## loss of one F atom from adsorbed MoO2F to the Mo(110) surface, leaving MoO2* and F*, at a carbon precoverage of 7.1 atoms per nm², lateral cell area: 1.12 nm²
rev-vdW-DF2 results
remark: this method missed its lab check on clean surfaces' barriers; the layer has a lower arrangement that the search missed; the barrier may be too high, as the path starts above the reactants' lowest state; the surface itself rearranges; the search may have missed a lower arrangement of the layer; may include a further rebuilding of the surface; DFT didn't follow the whole path
transition-state energy relative to that on the clean surface, both referenced to the gas phase: -0.56 eV